Simulation summary

formula  system  method  remark  result
amorphous-phase InGaZnO<sub>4</sub>  Zn atom (bonded to 4 O; 3.81 Å from the defect) at an O vacancy (charge 0; the missing O was bonded to 2 In and 2 Zn; nearest metals In at 1.4 Å, Zn at 1.8 Å, In at 2.4 Å, Zn at 2.8 Å and In at 3.8 Å)  r2SCAN  not checked against measurements; a learned potential made the glass; with the core hole its sign may differ  Zn 1s binding energy shift without final-state effects, relative to the Zn average in the defect-free film -0.06 eV; initial-state chemical shift of the Zn 1s XPS binding energy from the same atom's defect-free value 0.30 eV
amorphous In-Ga-Zn oxide (In:Ga:Zn = 2:1:1)  Zn atom (bonded to 4 O; 1.80 Å from the defect) at an O vacancy (charge +2; the missing O was bonded to 2 In and 2 Zn; nearest metals Zn at 1.8 Å, Zn at 2.1 Å, In at 2.3 Å, In at 2.7 Å and Ga at 3.3 Å)  r2SCAN  not checked against measurements; a learned potential made the glass; includes a lasting rearrangement of the glass; without the cell's charged background, about 0.2 eV higher per unit of positive charge; with the core hole its sign may differ  Zn 1s binding energy shift without final-state effects, relative to the Zn average in the defect-free film 0.40 eV; initial-state chemical shift of the Zn 1s XPS binding energy from the same atom's defect-free value -0.07 eV
amorphous Ga-Zn-O with Ga:Zn = 1:5  Zn atom (bonded to 3 O; to 4 O without the defect; 3.90 Å from the defect) at an O vacancy holding two H (charge 0; as two H on metals; the missing O was bonded to 2 Ga and 1 Zn; nearest metals Ga at 1.7 Å, Zn at 1.9 Å, Ga at 2.9 Å, Zn at 3.4 Å and Zn at 3.6 Å)  r2SCAN  not checked against measurements; a learned potential made the glass; includes a lasting rearrangement of the glass; with the core hole its sign may differ  Zn 1s binding energy shift without final-state effects, relative to the Zn average in the defect-free film 1.18 eV; initial-state chemical shift of the Zn 1s XPS binding energy from the same atom's defect-free value 0.38 eV
amorphous multicomponent oxide with In, Ga and Zn cations in a mole ratio of 1:3:2  Zn atom (bonded to 5 O; 2.40 Å from the defect) at interstitial H (charge +1; as a hydroxyl; nearest metals Zn at 2.4 Å, In at 2.5 Å, In at 2.8 Å, Ga at 2.9 Å and Zn at 2.9 Å)  r2SCAN  not checked against measurements; a learned potential made the glass; without the cell's charged background, about 0.2 eV higher per unit of positive charge; with the core hole its sign may differ  Zn 1s binding energy shift without final-state effects, relative to the Zn average in the defect-free film -0.08 eV; initial-state chemical shift of the Zn 1s XPS binding energy from the same atom's defect-free value 0.32 eV
amorphous In-Zn-O with In:Zn = 1:1  Zn atom (bonded to 4 O; 3.44 Å from the defect) at interstitial H (charge -1; as a hydroxyl; nearest metals Zn at 2.2 Å, Zn at 2.4 Å, In at 2.6 Å, In at 2.6 Å and In at 2.7 Å)  r2SCAN  not checked against measurements; a learned potential made the glass; metals trap two of the electrons, and in HSE06 such forms are almost never as stable as charge +1; includes a lasting rearrangement of the glass; without the cell's charged background, about 0.2 eV higher per unit of positive charge; with the core hole its sign may differ  Zn 1s binding energy shift without final-state effects, relative to the Zn average in the defect-free film -0.21 eV; initial-state chemical shift of the Zn 1s XPS binding energy from the same atom's defect-free value 0.00 eV
amorphous multicomponent oxide with In, Ga and Zn cations in a mole ratio of 1:3:6  Zn atom (bonded to 4 O; 3.75 Å from the defect) at interstitial H (charge -1; as a hydroxyl; nearest metals Zn at 2.4 Å, Zn at 2.7 Å, In at 2.7 Å, In at 2.7 Å and In at 2.8 Å)  r2SCAN  not checked against measurements; a learned potential made the glass; metals trap two of the electrons, and in HSE06 such forms are almost never as stable as charge +1; includes a lasting rearrangement of the glass; without the cell's charged background, about 0.2 eV higher per unit of positive charge; with the core hole its sign may differ  Zn 1s binding energy shift without final-state effects, relative to the Zn average in the defect-free film -0.30 eV; initial-state chemical shift of the Zn 1s XPS binding energy from the same atom's defect-free value 0.01 eV
amorphous multicomponent oxide with In, Ga and Zn cations in a mole ratio of 1:1:4  Zn atom (bonded to 4 O; to 5 O without the defect; 2.39 Å from the defect) at an O vacancy (charge +2; the missing O was bonded to 1 Ga and 3 Zn; nearest metals Zn at 2.2 Å, Zn at 2.4 Å, Ga at 2.4 Å, Zn at 2.6 Å and Ga at 3.1 Å)  r2SCAN  not checked against measurements; a learned potential made the glass; without the cell's charged background, about 0.2 eV higher per unit of positive charge; with the core hole its sign may differ  Zn 1s binding energy shift without final-state effects, relative to the Zn average in the defect-free film 0.11 eV; initial-state chemical shift of the Zn 1s XPS binding energy from the same atom's defect-free value 0.24 eV
amorphous multicomponent oxide with In, Ga and Zn cations in a mole ratio of 1:2:1  Zn atom (bonded to 4 O; 3.47 Å from the defect) at an O vacancy (charge 0; the missing O was bonded to 1 In, 2 Ga and 1 Zn; nearest metals Ga at 1.6 Å, In at 1.6 Å, Zn at 1.9 Å, Ga at 3.2 Å and Ga at 3.2 Å)  r2SCAN  not checked against measurements; a learned potential made the glass; includes a lasting rearrangement of the glass; with the core hole its sign may differ  Zn 1s binding energy shift without final-state effects, relative to the Zn average in the defect-free film -0.45 eV; initial-state chemical shift of the Zn 1s XPS binding energy from the same atom's defect-free value -0.02 eV
amorphous In-Zn-O with In:Zn = 1:3  Zn atom (bonded to 5 O; to 4 O without the defect; 2.91 Å from the defect) at an O vacancy (charge +2; the missing O was bonded to 1 In and 4 Zn; nearest metals Zn at 2.0 Å, Zn at 2.0 Å, In at 2.3 Å, Zn at 2.8 Å and Zn at 2.9 Å)  r2SCAN  not checked against measurements; a learned potential made the glass; without the cell's charged background, about 0.2 eV higher per unit of positive charge; with the core hole its sign may differ  Zn 1s binding energy shift without final-state effects, relative to the Zn average in the defect-free film 0.41 eV; initial-state chemical shift of the Zn 1s XPS binding energy from the same atom's defect-free value 0.08 eV
amorphous multicomponent oxide with In, Ga and Zn cations in a mole ratio of 2:1:2  Zn atom (bonded to 3 O and 1 H; to 4 O without the defect; 1.72 Å from the defect) at an O vacancy holding one H (charge +1; as H on metal; the missing O was bonded to 1 In, 1 Ga and 1 Zn; nearest metals Ga at 1.6 Å, Zn at 2.0 Å, In at 2.4 Å, Zn at 3.5 Å and Zn at 3.7 Å)  r2SCAN  not checked against measurements; a learned potential made the glass; without the cell's charged background, about 0.2 eV higher per unit of positive charge; with the core hole its sign may differ  Zn 1s binding energy shift without final-state effects, relative to the Zn average in the defect-free film 0.94 eV; initial-state chemical shift of the Zn 1s XPS binding energy from the same atom's defect-free value 0.98 eV
amorphous multicomponent oxide with In, Ga and Zn cations in a mole ratio of 2:3:1  Zn atom (bonded to 4 O; 3.92 Å from the defect) at an O vacancy holding one H (charge -1; as H on metal; the missing O was bonded to 1 In, 2 Ga and 1 Zn; nearest metals Zn at 1.5 Å, Ga at 1.8 Å, Ga at 2.1 Å, Zn at 2.6 Å and In at 3.6 Å)  r2SCAN  not checked against measurements; a learned potential made the glass; metals trap two of the electrons, and in HSE06 such forms are almost never as stable as charge +1; without the cell's charged background, about 0.2 eV higher per unit of positive charge; with the core hole its sign may differ  Zn 1s binding energy shift without final-state effects, relative to the Zn average in the defect-free film -0.06 eV; initial-state chemical shift of the Zn 1s XPS binding energy from the same atom's defect-free value -0.23 eV
amorphous Ga-Zn oxide (Ga:Zn = 5:1)  Zn atom (neighbours O at 1.90, 1.94, 1.97 and 1.98 Å; nearest metal Zn at 2.81 Å), defect-free, quenched sample 1  r2SCAN  not checked against measurements; a learned potential made the glass  Zn 1s binding energy shift without final-state effects, relative to the Zn average in the defect-free film -0.48 eV
amorphous multicomponent oxide with In, Ga and Zn cations in a mole ratio of 5:1:3  Zn atom (bonded to 5 O; 2.30 Å from the defect) at interstitial H (charge +1; as a hydroxyl; nearest metals Zn at 2.3 Å, In at 2.6 Å, In at 2.7 Å, In at 2.8 Å and In at 2.9 Å)  r2SCAN  not checked against measurements; a learned potential made the glass; without the cell's charged background, about 0.2 eV higher per unit of positive charge; with the core hole its sign may differ  Zn 1s binding energy shift without final-state effects, relative to the Zn average in the defect-free film -0.23 eV; initial-state chemical shift of the Zn 1s XPS binding energy from the same atom's defect-free value 0.19 eV
amorphous multicomponent oxide with In, Ga and Zn cations in a mole ratio of 1:1:2  Zn atom (bonded to 4 O; to 5 O without the defect; 2.41 Å from the defect) at an O vacancy holding two H (charge +2; as one H on metal and a hydroxyl; the missing O was bonded to 1 In and 3 Zn; nearest metals Zn at 2.0 Å, Zn at 2.0 Å, In at 2.1 Å, Zn at 2.4 Å and Zn at 3.6 Å)  r2SCAN  not checked against measurements; a learned potential made the glass; without the cell's charged background, about 0.2 eV higher per unit of positive charge; with the core hole its sign may differ  Zn 1s binding energy shift without final-state effects, relative to the Zn average in the defect-free film 0.65 eV; initial-state chemical shift of the Zn 1s XPS binding energy from the same atom's defect-free value 0.58 eV
amorphous multicomponent oxide with In, Ga and Zn cations in a mole ratio of 2:2:1  Zn atom (neighbours O at 1.94, 2.01, 2.06 and 2.13 Å; H at 1.91 Å; nearest metal Zn at 2.99 Å; 1.91 Å from the defect) at interstitial H (charge -1; as H on metal; nearest metals Zn at 1.9 Å, In at 1.9 Å, In at 2.1 Å, In at 3.2 Å and In at 3.3 Å)  r2SCAN  not checked against measurements; a learned potential made the glass; usually not the lowest form at this charge; without the cell's charged background, about 0.2 eV higher per unit of positive charge; with the core hole its sign may differ  Zn 1s binding energy shift without final-state effects, relative to the Zn average in the defect-free film -0.18 eV; initial-state chemical shift of the Zn 1s XPS binding energy from the same atom's defect-free value 0.22 eV
amorphous Ga-Zn oxide (Ga:Zn = 1:2)  Zn atom (bonded to 4 O; 3.74 Å from the defect) at an O vacancy holding one H (charge -1; as H on metal; the missing O was bonded to 1 Ga and 3 Zn; nearest metals Zn at 1.5 Å, Zn at 1.6 Å, Zn at 1.8 Å, Zn at 2.0 Å and Zn at 3.3 Å)  r2SCAN  not checked against measurements; a learned potential made the glass; metals trap two of the electrons, and in HSE06 such forms are almost never as stable as charge +1; without the cell's charged background, about 0.2 eV higher per unit of positive charge; with the core hole its sign may differ  Zn 1s binding energy shift without final-state effects, relative to the Zn average in the defect-free film 0.06 eV; initial-state chemical shift of the Zn 1s XPS binding energy from the same atom's defect-free value 0.07 eV
amorphous Ga-Zn oxide (Ga:Zn = 1:1)  Zn atom (bonded to 4 O; 2.92 Å from the defect) at an O vacancy holding two H (charge 0; as two H on metals; the missing O was bonded to 2 Ga and 1 Zn; nearest metals Ga at 1.8 Å, Zn at 1.9 Å, Ga at 2.2 Å, Zn at 3.2 Å and Ga at 3.2 Å)  r2SCAN  not checked against measurements; a learned potential made the glass; with the core hole its sign may differ  Zn 1s binding energy shift without final-state effects, relative to the Zn average in the defect-free film -0.16 eV; initial-state chemical shift of the Zn 1s XPS binding energy from the same atom's defect-free value 0.02 eV
amorphous multicomponent oxide with In, Ga and Zn cations in a mole ratio of 5:1:6  Zn atom (bonded to 4 O; 3.14 Å from the defect) at an O vacancy holding two H (charge 0; as two H on metals; the missing O was bonded to 1 In, 1 Ga and 1 Zn; nearest metals Zn at 1.9 Å, Ga at 1.9 Å, In at 2.3 Å, Zn at 3.4 Å and Zn at 3.5 Å)  r2SCAN  not checked against measurements; a learned potential made the glass; with the core hole its sign may differ  Zn 1s binding energy shift without final-state effects, relative to the Zn average in the defect-free film 0.04 eV; initial-state chemical shift of the Zn 1s XPS binding energy from the same atom's defect-free value -0.08 eV
amorphous multicomponent oxide with In, Ga and Zn cations in a mole ratio of 4:2:3  Zn atom (bonded to 3 O and 1 H; to 4 O without the defect; 1.71 Å from the defect) at an O vacancy holding one H (charge +1; as H on metal; the missing O was bonded to 1 In, 1 Ga and 2 Zn; nearest metals Zn at 1.9 Å, Zn at 2.0 Å, Ga at 2.9 Å, Ga at 3.0 Å and In at 3.7 Å)  r2SCAN  not checked against measurements; a learned potential made the glass; includes a lasting rearrangement of the glass; without the cell's charged background, about 0.2 eV higher per unit of positive charge; with the core hole its sign may differ  Zn 1s binding energy shift without final-state effects, relative to the Zn average in the defect-free film 0.58 eV; initial-state chemical shift of the Zn 1s XPS binding energy from the same atom's defect-free value 0.50 eV
amorphous In-Zn-O with In:Zn = 1:5  Zn atom (bonded to 4 O; 3.55 Å from the defect) at interstitial H (charge +1; as a hydroxyl; nearest metals Zn at 2.4 Å, Zn at 2.4 Å, Zn at 2.4 Å, Zn at 2.5 Å and Zn at 2.5 Å)  r2SCAN  not checked against measurements; a learned potential made the glass; without the cell's charged background, about 0.2 eV higher per unit of positive charge; with the core hole its sign may differ  Zn 1s binding energy shift without final-state effects, relative to the Zn average in the defect-free film 0.02 eV; initial-state chemical shift of the Zn 1s XPS binding energy from the same atom's defect-free value -0.03 eV
amorphous In-Zn oxide (In:Zn = 1:2)  Zn atom (bonded to 3 O; 2.83 Å from the defect) at an O vacancy holding one H (charge -1; as H on metal; the missing O was bonded to 1 In and 3 Zn; nearest metals In at 1.9 Å, Zn at 1.9 Å, Zn at 2.3 Å, Zn at 2.4 Å and Zn at 3.6 Å)  r2SCAN  not checked against measurements; a learned potential made the glass; it may ionize in a larger cell; metals trap two of the electrons, and in HSE06 such forms are almost never as stable as charge +1; without the cell's charged background, about 0.2 eV higher per unit of positive charge; with the core hole its sign may differ  Zn 1s binding energy shift without final-state effects, relative to the Zn average in the defect-free film 0.84 eV; initial-state chemical shift of the Zn 1s XPS binding energy from the same atom's defect-free value 0.07 eV
amorphous multicomponent oxide with In, Ga and Zn cations in a mole ratio of 3:1:2  Zn atom (bonded to 4 O; 3.67 Å from the defect) at an O vacancy holding one H (charge +1; as H on metal; the missing O was bonded to 3 In; nearest metals In at 2.1 Å, In at 2.2 Å, In at 2.6 Å, Zn at 3.3 Å and Zn at 3.5 Å)  r2SCAN  not checked against measurements; a learned potential made the glass; without the cell's charged background, about 0.2 eV higher per unit of positive charge; with the core hole its sign may differ  Zn 1s binding energy shift without final-state effects, relative to the Zn average in the defect-free film -0.45 eV; initial-state chemical shift of the Zn 1s XPS binding energy from the same atom's defect-free value -0.10 eV
amorphous Ga-Zn-O with Ga:Zn = 2:1  Zn atom (bonded to 4 O; 3.95 Å from the defect) at interstitial H (charge -1; as H on metal; nearest metals Zn at 1.6 Å, Zn at 1.7 Å, Zn at 2.4 Å, Zn at 2.8 Å and Ga at 3.5 Å)  r2SCAN  not checked against measurements; a learned potential made the glass; usually not the lowest form at this charge; includes a lasting rearrangement of the glass; without the cell's charged background, about 0.2 eV higher per unit of positive charge; with the core hole its sign may differ  Zn 1s binding energy shift without final-state effects, relative to the Zn average in the defect-free film -0.02 eV; initial-state chemical shift of the Zn 1s XPS binding energy from the same atom's defect-free value 0.08 eV
amorphous multicomponent oxide with In, Ga and Zn cations in a mole ratio of 3:2:1  Zn atom (bonded to 4 O; 3.43 Å from the defect) at an O vacancy holding two H (charge +2; as one H on metal and a hydroxyl; the missing O was bonded to 2 In, 1 Ga and 1 Zn; nearest metals Ga at 1.9 Å, Zn at 2.4 Å, In at 2.7 Å, In at 3.0 Å and In at 3.7 Å)  r2SCAN  not checked against measurements; a learned potential made the glass; without the cell's charged background, about 0.2 eV higher per unit of positive charge; with the core hole its sign may differ  Zn 1s binding energy shift without final-state effects, relative to the Zn average in the defect-free film 0.05 eV; initial-state chemical shift of the Zn 1s XPS binding energy from the same atom's defect-free value -0.05 eV